Calculated properties

trigonal MgLaPt₂Zn₂ in P3̄m1
functional: hybrid DFT (HSE06)
electronic DOS in a window of about ±0.2 eV centered on the Fermi energy: 0.273 states/eV per atom
VRH shear modulus G: 37.97 GPa
Hill Young's modulus EH: 100.8 GPa
elastic stiffness c11: 171.6 GPa
elastic stiffness c12: 99.66 GPa
elastic stiffness c13: 53.59 GPa

trigonal IrPtCu₂Al₄ in P3m1
functional: DFT (r2SCAN)
V/N: 14.5 Å³ per atom